| crystal | case | functional | remark | gain ΔN$_{s}$ in sphere-integrated s-state occupation, referenced to the same atom in the defect-free system |
|---|---|---|---|---|
| amorphous In-Zn-O with In:Zn = 5:1 | In atom (with a share of the trapped electrons; neighbours O at 2.06, 2.06, 2.15 and 2.41 Å; nearest metal In at 2.83 Å; 4.22 Å from the defect) at interstitial H (charge -1; as a hydroxyl; nearest metals In at 2.6 Å, In at 3.0 Å, In at 3.0 Å, In at 3.3 Å and In at 3.3 Å) | r2SCAN | a learned potential made the glass; the structure isn't a minimum in HSE06; it may ionize in a larger cell; metals trap two of the electrons, and in HSE06 such forms are almost never as stable as charge +1; includes a lasting rearrangement of the glass | 0.07 |
| amorphous mixed oxide of indium, gallium and zinc in the atomic proportions 1:3:6 | Ga atom (with a share of the trapped electrons; neighbours O at 1.85, 1.88 and 1.90 Å; nearest metal Zn at 2.38 Å; 2.46 Å from the defect) at an O vacancy holding one H (charge -1; as H on metal; the missing O was bonded to 2 Ga and 1 Zn; nearest metals Ga at 1.7 Å, Zn at 1.9 Å, Ga at 2.5 Å, Zn at 3.2 Å and Ga at 3.3 Å) | r2SCAN | a learned potential made the glass; it may ionize in a larger cell; metals trap two of the electrons, and in HSE06 such forms are almost never as stable as charge +1 | 0.09 |